With GGA-PBEsol, we obtain for Ca2BaNP [P4/mmm] (P = 1.5 GPa) a volume per atom of 23 A^3/atom.